1. amorphous GaZnO_x (Ga/Zn = 2/1), O atom (of a hydroxyl; neighbours Ga at 1.89 Å (which has 4 O), Ga at 2.14 Å (5 O); H at 0.979 Å; 0.98 Å from the defect) at interstitial H (charge +1; as a hydroxyl; nearest metals Ga at 2.3 Å, Ga at 2.6 Å, Ga at 2.7 Å, Ga at 3.1 Å and Ga at 3.3 Å): HSE06 ΔSCF on r2SCAN geometries (remark: a learned potential made the glass; includes a lasting rearrangement of the glass; without the cell's charged background, about 0.2 eV higher per unit of positive charge) XPS chemical shift ΔE$_b$ of the O 1s level relative to its mean in the defect-free film 1.24 eV
2. gaseous BiF4, name: bismuth tetrafluoride: binary-encounter-Bethe (BEB) theory on G0W0 levels//ωB97X-D3(BJ) (remark: not checked against measurements) k$_{iz}$ (Maxwellian, T$_e$ = 2 eV) 3.3e-17 m³/s, k$_{iz}$ (Maxwellian, T$_e$ = 3 eV) 4.9e-16 m³/s, k$_{iz}$ (Maxwellian, T$_e$ = 5 eV) 5.2e-15 m³/s, k$_{iz}$ (Maxwellian, T$_e$ = 10 eV) 3.8e-14 m³/s
3. H$_3$PO$_4$-mediated Sn–O bond scission in aqueous Sn(CH$_3$)$_2$(OH)-OSn(OH)$_2$CH$_3$ (a molecular model of a tin-oxo photoresist), 3 additional explicit waters, etchant concentration 1 mol/L, via initial coordination of the entering group to the metal: LC-ωPBE-D3(BJ)/SMD//B3LYP-D4 (remark: this method missed its lab check; includes the metal's uptake of water; the metal may hold too few waters; forms with a further bridge, which can be much lower, were left out) ΔG of the reactant complex vs. separated reactants (25 °C) -38.2 kJ/mol, Gibbs energy of the first transition state relative to the separated reactants (Sn-O forms and Sn-O breaks, 25 °C) -14.9 kJ/mol, Gibbs free energy of the intermediate (bond intact, new non-water ligand on the metal) relative to the separated reactants at 25 °C -49.3 kJ/mol, ΔG(separated reactants → product complex) at 25 °C -38.3 kJ/mol
4. amorphous InGaO_x (In/Ga = 1/2), O atom (bonded to 1 In and 2 Ga at 1.88 to 2.15 Å), quenched, defect-free, sample ID 3: r2SCAN with semicore states (remark: such values missed their lab check; a learned potential made the glass; the sign means little, as η is near 1) ¹⁷O quadrupolar coupling constant C_Q 5.03 MHz
5. gallium mononitride, nitrogen-site phosphorus complexed with a nitrogen vacancy defect, charge 0, Cs symmetry, local vibrational mode: the 2nd highest of 3, mainly a stretch of Ga-P, in a phonon gap: HSE06 at r2SCAN's lattice (remark: its lab check passed, but had no case like this) mode frequency (harmonic) 449 cm^-1
6. amorphous Ga-Zn oxide (Ga:Zn = 1:2), O atom (bonded to 1 Ga and 2 Zn; to 1 Ga and 3 Zn without the defect; 2.17 Å from the defect) at an O vacancy (charge +2; the missing O was bonded to 1 Ga and 3 Zn; nearest metals Ga at 2.1 Å, Zn at 2.4 Å, Zn at 2.4 Å, Zn at 2.6 Å and Zn at 3.3 Å): DFT-r2SCAN (remark: such values missed their lab check; a learned potential made the glass; includes a lasting rearrangement of the glass) ¹⁷O quadrupolar coupling constant C_Q 4.76 MHz, quadrupolar asymmetry 0.79
7. gas-phase proton-transfer reaction GeCl$_4$ + PH$_3$ → GeCl$_3$PH$_2$ + HCl: ωB97X-D3(BJ) singlet TS entropy relative to isolated reactants (T = 298 K, p = 1 bar) -128.5 J/(mol K), ΔE$_{ZPE}$ (singlet TS minus separated reactants) 1.6 kJ/mol
8. antipolar orthorhombic Hf$_{0.5}$Zr$_{0.5}$O$_2$ (space group Pbca) in which lanthanum substitutes for 3.12% of the cations and fluorine for 1.56% of the anions, stress-free, Zr$_{16}$Hf$_{15}$LaO$_{63}$F SQS supercell, one configuration: r2SCAN+rVV10 effective coordination of La atoms 6.9, mean bond length at La sites 2.361 angstrom, effective coordination of Hf atoms 6.8, mean bond length at Hf sites 2.138 angstrom, effective coordination of Zr atoms 6.8, mean bond length at Zr sites 2.149 angstrom
9. α-aluminum(III) oxide, oxygen-site chlorine complexed with aluminum-site germanium, charge +1, spin 1/2, about C1 symmetry, nucleus: Al with 5 O at 1.77 to 2.02 Å and 1 Cl at 2.12 Å, 4.07 Å from the atom with the most spin: DFT-HSE06 (remark: this charge is never the stable one; the isotropic part lacks core polarization) a$_{iso}$(²⁷Al) 5.40 MHz, axial part b of the aluminum-27 hyperfine interaction (A∥ = A$_{iso}$ + 2b) 0.59 MHz
10. Pt$_2$Al$_3$ (P$\bar{3}$m1, No. 164), freestanding 0.52-nm-thick (0001)-oriented thin film, slab of 5 atomic layers cleaved to leave Al 0.97 Å above the underlying Pt plane on each face: DFT-r2SCAN Fermi-level DOS per atom 0.307 states/(eV atom)
11. amorphous InZnO_x (In/Zn = 1/5), nearest metal to an H on metal at interstitial H (charge -1): HSE06 ΔSCF on r2SCAN geometries (remark: not checked against measurements; a learned potential made the glass; without the cell's charged background, about 0.2 eV higher per unit of positive charge; some sites aren't minima in HSE06; some sites include a lasting rearrangement of the glass; most sites probably have a lower form) site-averaged Zn 2p CLS (22 Zn sites, site BE minus mean Zn BE in the defect-free film) 0.09 eV, min. ΔBE(Zn 2p) (22 Zn sites, vs. mean Zn BE of the defect-free film) -0.40 eV, Zn 2p binding energy minus its mean over Zn atoms in the defect-free film, highest of 22 sites where the atom in question is Zn 0.64 eV, mean core-level binding-energy shift ΔE$_B$ of Zn 2p (19 sites bonded to 3 O and 1 H, zero at the Zn average of the defect-free film) 0.08 eV, mean core-level binding-energy shift ΔE$_B$ of Zn 2p (3 sites bonded to 4 O and 1 H, zero at the Zn average of the defect-free film) 0.17 eV
12. bond-breaking step HCHO* → CH$_2$* + O* on chlorine-precovered ruthenium (0001), 5.9 Cl nm⁻², slab area 1.02 × 10⁻¹⁴ cm² per cell: optB88-vdW//rev-vdW-DF2 (remark: the same calculation in rev-vdW-DF2 missed its lab check on clean surfaces' barriers) intrinsic activation energy of the surface step, from the adsorbed reactant 0.99 eV, E$_a$ of the reverse step, with the products adsorbed apart as the reference 1.80 eV, difference in gas-referenced transition-state energy between the covered and clean surfaces (covered − clean) 0.63 eV
13. amorphous InZnO_x (In/Zn = 2/1), O atom (bonded to 2 In and 2 Zn; 3.18 Å from the defect) at an O vacancy with one H 2.5 Å away (charge -1; as H on metal; the missing O was bonded to 4 In; the metals nearest to the vacant site are In at 1.6 Å, In at 1.9 Å, In at 2.4 Å, In at 2.6 Å and Zn at 3.6 Å): HSE06 on r2SCAN geometries (remark: such values missed their lab check; a learned potential made the glass; it may ionize in a larger cell; metals trap two of the electrons, and in HSE06 such forms are almost never as stable as charge +1) ¹⁷O quadrupolar coupling constant C_Q 1.19 MHz
14. β-Ga2O3 (C2/m), Li on Ga's site next to interstitial H, charge +1, spin 1, on the Ga site with 4 O at a mean 1.84 Å, about Cs symmetry, nucleus: Ga with 4 O at 1.82 to 1.89 Å, 1.89 Å from the atom with the most spin, mean of 2 alike: r2SCAN on HSE06 geometries atomic spin population (Voronoi partitioning) -0.006 electrons
15. quartz (silicon(IV) oxide) (P3$_2$21, No. 154), oxygen-site sulfur complexed with a silicon vacancy defect, charge +1, spin 1/2, about C1 symmetry, nucleus: O with 1 S at 1.59 Å and 1 Si at 1.66 Å, 1.59 Å from the atom with the most spin: r2SCAN on HSE06 geometries (remark: this charge is never the stable one) C$_Q$(¹⁷O) -8.75 MHz, atomic spin population (Voronoi partitioning) 0.060 electrons
16. amorphous In-Ga-Zn oxide (In:Ga:Zn = 3:2:1), O atom (of a hydroxyl; neighbours Ga at 1.93 Å (which has 5 O), In at 2.23 Å (6 O); H at 0.987 Å; 0.99 Å from the defect) at interstitial H (charge +1; as a hydroxyl; nearest metals Ga at 2.4 Å, In at 2.6 Å, Ga at 2.7 Å, Ga at 3.1 Å and Ga at 3.2 Å): r2SCAN with half a core hole (remark: such values missed their lab check; a learned potential made the glass; includes a lasting rearrangement of the glass) shift in the O K-edge absorption threshold with respect to the same atom without the defect 2.29 eV, O K-edge NEXAFS centroid shift referenced to the same atom without the defect 1.48 eV
17. an O vacancy near the interface of orthorhombic Hf0.5Zr0.5O2(100) on amorphous Al2O3, 1.3 Å into the amorphous Al2O3 from interface 1, at a site bonded to 3 Al: DFT-HSE06 (remark: one site in one model; this method missed its lab check) isotropic HFCC (27Al) of the atom with the largest spin population, charge state +1 892.2 MHz
18. elementary step SiH$_2$Cl$_2$* → SiHCl$_2$* + H* on the Si termination of Mo$_3$Si(110) at 14.8 nm⁻² F precoverage, slab area 1.35 × 10⁻¹⁴ cm² per cell: rev-vdW-DF2 (remark: this method missed its lab check on clean surfaces' barriers; the layer has a lower arrangement that the search missed; the surface itself rearranges; counts from the reactant's rearranged layer; may include a further rebuilding of the surface) transition-state energy referenced to the vapor-phase reactant 1.15 eV
19. hydroxylated monoclinic ZrO2(-111), with 4.5 bridging OH per nm², band of the Hf-Cl stretch of Cl bonded to Hf (one mode per cell) at the reacting site after the step O-HfCl3* + H2O → O-HfCl2(OH)* + HCl (earlier: HfCl4 binds at O-H and loses Cl as HCl), 1.3 nm² cell: DFT-PBEsol (remark: such values missed their lab check in r2SCAN+rVV10; the product may have lower forms; less sure, as it couples to atoms that were held) harmonic normal-mode frequency 341 cm^-1
20. disilicon dinitride oxide (Cmc2$_1$, No. 36), nitrogen-site carbon complexed with antisite nitrogen on the oxygen sublattice, charge +2, C1 symmetry, local vibrational mode: the highest of 2, mainly a stretch of N-C: DFT-r2SCAN (remark: its lab check passed, but had no case like this) mode frequency (harmonic) 1424 cm^-1, harmonic vibrational frequency with the defect's ¹⁴N replaced by ¹⁵N 1405 cm^-1, harmonic vibrational wavenumber after ¹²C → ¹³C isotopic substitution of the defect's C 1394 cm^-1, harmonic frequency with one ²⁸Si atom 1.77 Å from the defect's N replaced by ³⁰Si 1423 cm^-1
21. a-InGaZnO (In:Ga:Zn = 1:3:6), Ga atom (bonded to 5 O; 2.77 Å from the defect) at interstitial H (charge -1; as a hydroxyl; nearest metals Ga at 2.5 Å, Zn at 2.7 Å, Ga at 2.8 Å, Zn at 2.9 Å and In at 2.9 Å): HSE06 on r2SCAN geometries (remark: such values missed their lab check; a learned potential made the glass; metals trap two of the electrons, and in HSE06 such forms are almost never as stable as charge +1; includes a lasting rearrangement of the glass) C_Q(⁷¹Ga) 24.9 MHz
22. β-Si3N4(0001) with 6.0 NH2 and 6.0 NH per nm², reaction N-H* + PO(OMe)3 → N-PO(OMe)2* + MeOH (first ligand exchange), 1.50 nm² cell: RPBE//r2SCAN+rVV10 (remark: not checked against measurements) ΔE$_{ads}$ of the pre-reaction complex (negative when bound) 0.15 eV, reaction energy from separated reactants to separated products 0.26 eV, E(separated products) − E(separated reactants) at the best site found 0.17 eV, pre-desorption reaction energy E$_{rxn}$ (vs. separated reactants) 0.30 eV, energy cost of releasing the product molecule from the surface into the gas phase -0.05 eV
23. gas-phase dissociative electron attachment e⁻ + PtCl2(tmeda) → PtCl2⁻ + tmeda, tmeda: tetramethylethylenediamine: PBE0-D3(BJ)//ωB97X-D3(BJ) (remark: not checked against measurements) thermodynamic threshold energy at 0 K -0.17 eV
24. amorphous InGaO_x (In/Ga = 3/1), In atom (bonded to 6 O at 2.06 to 2.59 Å), quenched, defect-free, sample ID 7: LAK on r2SCAN geometries (remark: such values missed their lab check, which had only other elements; a learned potential made the glass) ¹¹⁵In nuclear quadrupole coupling constant (C_Q) -242 MHz
25. reaction of F⁻ with SiF$_2$-NH in ring SiF$_2$NH(SiH$_2$NH)$_3$ in water, cleaving the Si-N bond (cluster model of silicon nitride), associative attack at 1 molar etchant, with 3 more water molecules included explicitly: r2SCAN-D4/SMD//B3LYP-D4 (remark: this method missed its lab check) Gibbs energy ΔG of transition state 3 (silicon–fluorine bond formation) at 25 °C with respect to the reactants at infinite separation 49.0 kJ/mol, free energy of the adduct INT4 relative to the isolated reactants at 25 °C 3.8 kJ/mol, Gibbs free energy change at 25 °C on going from the separated reactants to transition state 4 (breaking of the Si-N bond) 15.5 kJ/mol, ΔG(separated reactants → product complex) at 25 °C -38.1 kJ/mol
26. free-standing h-BN monolayer with an Zr adatom: rev-vdW-DF2 (remark: such values missed their lab check) (2+/+) defect level above the top of the valence band -1.62 eV, CTL (+2/+1) w.r.t. vacuum -7.59 eV, (+/0) defect level above the top of the valence band 1.70 eV, CTL (+1/0) w.r.t. vacuum -4.28 eV
27. a single Zr adatom at a B step (with a triangular microfacet) of Zr(0001): r2SCAN+rVV10 (remark: the slab's magnetism may be an artefact) energy at the lower step edge relative to the terrace -1.167 eV
28. outward diffusion of O at the Al-terminated NiAl(100) surface, the most weakly bound atom of an adsorbed layer of 10.6 O atoms/nm² (7 per cell), with the others left on the surface, from its most stable site up to 2.15 Å deep to that on the surface: rev-vdW-DF2 (remark: not checked against measurements; the layer reconstructs the surface, and other reconstructions may be lower; a whole plane shifted sideways, so it may depend on the slab's size; metastable, as a structure with a displaced host atom lies lower; a lower minimum on the inner side makes the barrier from there higher; the saddle leads to a state with a displaced host atom; not the effective barrier, as the route passes a lower minimum that would trap the atom) saddle-point energy relative to the initial site, ZPE not included 0.10 eV
29. gas-phase dissociative electron attachment e⁻ + Nb(SiMe3)F4 → Nb(SiMe3)F3 + F⁻: r2SCAN-D4//ωB97X-D3(BJ) (remark: not checked against measurements) thermodynamic threshold energy at 0 K 2.26 eV
30. amorphous InGaZnO$_4$ (a-InGaZnO$_4$), Ga atom (bonded to 4 O; 3.42 Å from the defect) at an O vacancy with one H 2.7 Å away (charge -1; as H on metal; the missing O was bonded to 1 In and 3 Zn; the metals nearest to the vacant site are In at 1.4 Å, Zn at 2.2 Å, Zn at 2.4 Å, Zn at 3.0 Å and In at 3.2 Å): LAK on r2SCAN geometries (remark: such values missed their lab check; a learned potential made the glass; metals trap two of the electrons, and in HSE06 such forms are almost never as stable as charge +1; includes a lasting rearrangement of the glass) C_Q(⁷¹Ga) 9.5 MHz
31. parallel bilayer of GaSe-type AlS on GaS sliding from AbbA BccB to AbbA CaaC stacking, anion positions in capital letters, lowest plane first, strained to remove the lattice mismatch: DFT (LDA) (remark: not checked against measurements) unit-cell parameter 3.523 angstrom, change in the electrostatic potential jump, upper minus lower vacuum 12.6 mV, switchable 2D polarization (half the absolute change in out-of-plane dipole moment per unit area) 0.056 pC/m, sliding barrier (out of AbbA CaaC stacking) 12.44 meV per unit cell, sliding barrier per area (out of AbbA CaaC stacking) 1.158 meV/Å², sliding barrier (out of AbbA BccB stacking) 11.76 meV per unit cell
32. non-crystalline SrTiO$_3$, reaction Sr-O + H2 → Sr-H + H-O of one molecule with one Sr-O bond, one 2.55 Å bond, chosen for its low-lying saddle point, between the attacked Sr (bonded to 8 O) and the leaving O (bonded to 2 Ti and 2 Sr, at 99°, 118° and 155° to the bond): r2SCAN+rVV10 (remark: this method missed its lab check on reaction energies; a learned potential made the glass; other bonds change too; the search is unsure in glasses with a metal; reducing the cations instead may be far more favourable; the attacked bond doesn't fully break) net reaction energy E$_{rxn}$ (reference: molecule in vacuum and empty glass matrix, negative values favorable) 0.26 eV